Q: What does HSE06 give for yttrium incorporated on the indium sublattice in cubic indium nitride (1 in every 16 substituted)?
A: The computed widest gap near the Fermi level is 0.838 eV and the computed gap between filled and empty levels is 0.838 eV.
When undoped InN (zincblende, F-43m) is measured, the band gap is 0.61 eV (direct).

Task: estimate the r²SCAN result for germanium incorporated on the silicon sublattice in ZnIn2SiO6 in R-3, No. 148 (1 in every 4 substituted).
Answer: computed widest gap near the Fermi level 2.245 eV and computed gap between filled and empty levels 2.245 eV

Task: estimate the HSE06 result for Ag2CuAsS4 in I-4, No. 82.
Answer: computed widest gap near the Fermi level 1.547 eV and computed gap between filled and empty levels 1.547 eV

Task: estimate the DD-PBE0 result for iron incorporated on the palladium sublattice in BaLa2PdO5 in P4/mbm, No. 127 (1 in every 4 substituted).
Answer: computed widest gap near the Fermi level 3.327 eV, computed gap between filled and empty levels 3.327 eV, net spin moment of the cell 2 μB and largest spin moment on one atom 1.961 μB

Task: estimate the GW (G0W0 from r2SCAN) result for Ga6PAs5 in R3.
Answer: computed widest gap near the Fermi level 1.675 eV and computed gap between filled and empty levels 1.675 eV

Task: estimate the HSE06 result for aluminum incorporated on the cadmium sublattice (site 4 of 5) in Cd5HgSe6 in Cm, No. 8 (1 in every 15 substituted).
Answer: computed widest gap near the Fermi level 1.119 eV and computed gap between filled and empty levels 0.000 eV

Q: What does evGW0@r2SCAN give for Tl2CuAsO4 in P21, No. 4?
A: The computed widest gap near the Fermi level is 3.276 eV and the computed gap between filled and empty levels is 3.276 eV.

Task: estimate the HSE06 result for aluminum incorporated on the indium sublattice (site 2 of 2) in In3GaAs2Sb2 in C2, No. 5 (1 in every 12 substituted).
Answer: computed widest gap near the Fermi level 0.529 eV and computed gap between filled and empty levels 0.529 eV

Q: What does HSE06 give for Bi substituting for As (site 2 of 3) in InGa6As7 in R3 (1 in 14)?
A: The computed widest gap near the Fermi level is 0.853 eV and the computed gap between filled and empty levels is 0.853 eV.

Q: What does HSE06 give for MgPb2S2Se in P3m1, No. 156?
A: The computed widest gap near the Fermi level is 0.963 eV and the computed gap between filled and empty levels is 0.963 eV.

Task: estimate the RS-DDH result for bismuth incorporated on the selenium sublattice in BeAg2GeSe4 in I-4, No. 82 (1 in every 16 substituted).
Answer: computed widest gap near the Fermi level 0.689 eV, computed gap between filled and empty levels 0.689 eV, net spin moment of the cell 1 μB and largest spin moment on one atom 0.210 μB

Q: What does r²SCAN give for Y3Sc4N7 in I4mm, No. 107?
A: The computed widest gap near the Fermi level is 0.403 eV and the computed gap between filled and empty levels is 0.403 eV.

Q: What does DD-PBE0 give for germanium incorporated on the nitrogen sublattice (site 2 of 2) in calcium silicon nitride in Pna21, No. 33 (1 in every 16 substituted) (remark: doubtful)?
A: The computed widest gap near the Fermi level is 1.954 eV.
Experimentally, undoped CaSiN2 (orthorhombic, Pbca) has an optical gap of 4.16 eV (powder, diffuse reflection spectrum).

Q: What does r2SCAN0 give for Sc5InGaN7 in R3m, No. 160?
A: The computed widest gap near the Fermi level is 2.365 eV and the computed gap between filled and empty levels is 2.365 eV.

Q: What does r2SCANh give for Ag2HgGeSSe3 in Cm?
A: The computed widest gap near the Fermi level is 0.726 eV and the computed gap between filled and empty levels is 0.726 eV.

Q: What does revPBE0 give for NaTbS2 in R-3m, No. 166 (remark: doubtful)?
A: The computed widest gap near the Fermi level is 3.744 eV.